compound, symmetry, method, ΔE_f [eV per atom]
hexagonal CaSrNI, P6̄m2, DFT-HSE06, -1.22
monoclinic BaSbAs₂, C2/m, PET-MAD-S 1.6 (machine-learned potential), -0.77